* clean (0001) surface of ruthenium, reaction [C4H9S]* + HfCpCl3 → Cl* + [C4H9S]Hf(C5H5)Cl2 (HfCpCl3 = trichloro(cyclopentadienyl)hafnium) at a full inhibitor layer of butanethiol (bound by BuSH → C4H9S* + ½ H2; 5.7 per nm²), less one molecule per cell,, in-plane cell area 1.57 nm², pressure of the gas 10 Pa: transition-state theory on rev-vdW-DF2//r2SCAN+rVV10 (remark: not checked against measurements; from a constrained structure, not a true saddle; with estimated vibrations) log10 of the rate constant from the adsorbed state in s⁻¹ at 250 °C -2.6
* methylated amorphous SiO2 (a model of SiOCH), with 2.8 Si-CH3 and 1.4 OH per nm², reaction O-[C4H12NSi]* + Ru(EtCp)(dmpd) → O-Ru(EtCp)* + [C4H12NSi]dmpd (Ru(EtCp)(dmpd) = (2,4-dimethylpentadienyl)(ethylcyclopentadienyl)ruthenium) at a full inhibitor layer of bis(dimethylamino)dimethylsilane (bound by SiMe2(NMe2)2 + H* → SiC4H12N* + C2H7N; 0.7 per nm²), 1.45 nm² cell, gas at 10 Pa: transition-state theory on optB88-vdW//r2SCAN+rVV10 (remark: not checked against measurements; a higher saddle may lie on the way; one patch of a glass that a learned potential made; the slab may have a lower form; with estimated vibrations) log10 of the rate constant from the adsorbed state in s⁻¹ at 250 °C -17.1
* non-crystalline HfO2 with 6.7 surface OH groups per square nanometer, reaction Hf(NMe2)4 → HfC8H24N4(H)* (in which the surface's O-H bond parts, with what it took from the surface in brackets; Hf(NMe2)4 = tetrakis(dimethylamido)hafnium) at a full inhibitor layer of butylamine (bound by BuNH2 + OH* → C4H10N* + H2O; 4.2 per nm²), less one molecule per cell,, in-plane cell area 1.19 nm², pressure of the gas 10 Pa: transition-state theory on optB88-vdW//r2SCAN+rVV10 (remark: not checked against measurements; from a constrained structure, not a true saddle; one patch of a glass that a learned potential made; the top may be a constrained point on the way into the layer; with estimated vibrations) log10 of the rate constant from the adsorbed state in s⁻¹ at 250 °C -1.9
* OH/NH-covered β-Si3N4(0001), with 6.0 OH nm⁻² and 6.0 NH nm⁻², reaction aniline → NHPh* + H* (by N-H scission, opening one of the surface's Si-N bonds), in-plane cell area 1.50 nm², pressure of the gas 10 Pa: transition-state theory on optB88-vdW//r2SCAN+rVV10 (remark: r2SCAN+rVV10 missed its lab check on sticking probabilities; the slab has a lower form; with estimated vibrations) log10 of the rate constant from the adsorbed state in s⁻¹ at 250 °C -14.8
* clean (110) surface of tungsten, reaction HfCp(NMe2)3 → Hf(C5H5)(NMe2)2* + NMe2* (HfCp(NMe2)3 = (cyclopentadienyl)tris(dimethylamido)hafnium) at a full inhibitor layer of ethanol (bound by EtOH → C2H5O* + ½ H2; 6.7 per nm²), less one molecule per cell,, in-plane cell area 1.48 nm², pressure of the gas 10 Pa: transition-state theory on optB88-vdW//r2SCAN+rVV10 (remark: not checked against measurements; a higher saddle may lie on the way; an unconfirmed saddle; its electronic state is in doubt; the reference layer relaxed to a lower form; with estimated vibrations) log10 of the rate constant from the adsorbed state in s⁻¹ at 250 °C -25.3
* non-crystalline Al2O3 with 7.2 surface OH groups per square nanometer, reaction O-H* + HfCl4 → O-HfCl3* + HCl at a full inhibitor layer of aniline (bound by aniline + OH* → C6H6N* + H2O; 4.5 per nm²), in-plane cell area 1.11 nm², pressure of the gas 10 Pa: transition-state theory on optB88-vdW//r2SCAN+rVV10 (remark: not checked against measurements; from a constrained structure, not a true saddle; one patch of a glass that a learned potential made; other bonds change too; the slab has a lower form; with estimated vibrations) log10 of the rate constant from the adsorbed state in s⁻¹ at 250 °C -36.4
* bare Mo(110), reaction MoO2Cl2 → MoOCl2* + O* at a full inhibitor layer of butylphosphonic acid (bound by BuPO3H2 → PC4H10O3* + ½ H2; 5.9 per nm²), 1.54 nm² cell, gas at 10 Pa: transition-state theory on optB88-vdW//r2SCAN+rVV10 (remark: not checked against measurements; a structure isn't fully relaxed; from a constrained structure, not a true saddle; its electronic state is in doubt; the adsorbed precursor is ionized, so this holds only at about one per cell; the inhibitors move aside, over an unknown barrier; with estimated vibrations) log10 of the rate constant from the adsorbed state in s⁻¹ at 400 °C -30.9
* amorphous Ta2O5 with 4.7 OH per nm², reaction O-H* + Hf(NMe2)4 → O-Hf(NMe2)3* + HNMe2 (Hf(NMe2)4 = tetrakis(dimethylamido)hafnium) at a full inhibitor layer of butylphosphonic acid (bound by BuPO3H2 + OH* → PC4H10O3* + H2O; 4.7 per nm²), less one molecule per cell,, 1.27 nm² cell, gas at 10 Pa: transition-state theory on rev-vdW-DF2//r2SCAN+rVV10 (remark: not checked against measurements; a lower path may exist; from a constrained structure, not a true saddle; one patch of a glass that a learned potential made; the reference layer relaxed to a lower form; the slab has a lower form; with estimated vibrations) log10 of the rate constant from the adsorbed state in s⁻¹ at 250 °C -39.6